Calculated properties

r²SCAN+rVV10 predicts that a full inhibitor layer of acetic acid (bound by AcOH + H* → C2H3O2* + H2) on Si(100)-(2×1), with one H on each dimer atom (1.18 nm² cell, 6.8 molecules per nm²) (remark: this layer may not form) has a mean d_O-Si at the adsorbate-surface interface of 1.70 Å, an average total Bader charge of the largest chemisorbed fragment of a molecule of -0.86 e and a change in cell dipole moment relative to the uninhibited surface, positive with the positive end outward of 0.91 e Å. r²SCAN+rVV10 gives an inhibitor layer of ethanol (bound by EtOH + OH* → C2H5O* + H2O) on amorphous SiO2 with 4.1 OH/nm² (1.45 nm² periodic slab, molecular surface concentration 0.7 nm⁻²) (remark: one patch of a glass that a learned potential made; the slab has a lower form; this layer may not form) a mean d_O-Si at the adsorbate-surface interface of 1.62 Å, an average total Bader charge of the largest chemisorbed fragment of a molecule of -0.80 e and a change in cell dipole moment relative to the uninhibited surface, positive with the positive end outward of 0.03 e Å. r²SCAN+rVV10 predicts that a full inhibitor layer of butyltrihydroxysilane (bound by Si(nBu)(OH)3 + NH2* → SiC4H11O3* + NH3) on amorphous Si3N4 with 4.3 NH2 and 4.3 NH per nm² (1.16 nm² cell, 3.4 molecules per nm²) (remark: one patch of a glass that a learned potential made; the slab has a lower form) has a mean d_O-Si at the adsorbate-surface interface of 1.63 Å, an average total Bader charge of the largest chemisorbed fragment of a molecule of -0.87 e and a change in cell dipole moment relative to the uninhibited surface, positive with the positive end outward of -0.74 e Å.